{"compound": "SnPdRhHf", "space_group": "F-43m", "method": "r2SCAN meta-GGA", "mean Bader charge on hafnium atoms [e]": 1.74, "mean Bader charge on rhodium atoms [e]": -1.16, "mean Bader charge on palladium atoms [e]": -0.84, "mean Bader charge on tin atoms [e]": 0.26}
{"compound": "NiY2Ge2", "space_group": "C2/m", "method": "r2SCAN meta-GGA", "mean Bader charge on yttrium atoms [e]": 1.59, "mean Bader charge on nickel atoms [e]": -0.68, "mean Bader charge on germanium atoms [e]": -1.25}
{"compound": "Pd2Rh3Nb3", "space_group": "Immm", "method": "r2SCAN meta-GGA", "mean Bader charge on niobium atoms [e]": 1.18, "mean Bader charge on rhodium atoms [e]": -0.84, "mean Bader charge on palladium atoms [e]": -0.51}
{"compound": "Tl2GeTe3O12", "space_group": "R-3m", "method": "r2SCAN meta-GGA", "mean Bader charge on thallium atoms [e]": 0.87, "mean Bader charge on germanium atoms [e]": 2.63, "mean Bader charge on tellurium atoms [e]": 3.51, "mean Bader charge on oxygen atoms [e]": -1.24}
{"compound": "PdNi3TiZrHfAs4", "space_group": "Pm", "method": "r2SCAN meta-GGA", "mean Bader charge on hafnium atoms [e]": 1.69, "mean Bader charge on zirconium atoms [e]": 1.59, "mean Bader charge on titanium atoms [e]": 1.43, "mean Bader charge on nickel atoms [e]": -0.17, "mean Bader charge on palladium atoms [e]": -0.61, "mean Bader charge on arsenic atoms [e]": -0.90}
{"compound": "Ti3Al", "space_group": "Pmmn", "method": "r2SCAN meta-GGA", "mean Bader charge on titanium atoms [e]": 0.45, "mean Bader charge on aluminum atoms [e]": -1.34}
{"compound": "MgGa4O7", "space_group": "C2/c", "method": "r2SCAN meta-GGA", "mean Bader charge on magnesium atoms [e]": 1.77, "mean Bader charge on gallium atoms [e]": 1.95, "mean Bader charge on oxygen atoms [e]": -1.37}
{"compound": "Li4CuAt5", "space_group": "R3m", "method": "r2SCAN+rVV10", "mean Bader charge on lithium atoms [e]": 0.88, "mean Bader charge on copper atoms [e]": 0.29, "mean Bader charge on astatine atoms [e]": -0.77}
{"compound": "WTlRbCl6", "space_group": "P-31c", "method": "r2SCAN+U+rVV10", "mean Bader charge on rubidium atoms [e]": 0.88, "mean Bader charge on thallium atoms [e]": 0.79, "mean Bader charge on tungsten atoms [e]": 2.15, "mean Bader charge on chlorine atoms [e]": -0.64}
{"compound": "Au2Sr8P", "space_group": "P-1", "method": "r2SCAN meta-GGA", "mean Bader charge on strontium atoms [e]": 0.85, "mean Bader charge on gold atoms [e]": -2.12, "mean Bader charge on phosphorus atoms [e]": -2.23}
{"compound": "Ca2AgNaBr6", "space_group": "R3", "method": "r2SCAN+rVV10", "mean Bader charge on sodium atoms [e]": 0.87, "mean Bader charge on silver atoms [e]": 0.54, "mean Bader charge on calcium atoms [e]": 1.57, "mean Bader charge on bromine atoms [e]": -0.76}
{"compound": "GaZn7Sr2", "space_group": "P-4m2", "method": "r2SCAN meta-GGA", "mean Bader charge on strontium atoms [e]": 1.37, "mean Bader charge on zinc atoms [e]": -0.34, "mean Bader charge on gallium atoms [e]": -0.33}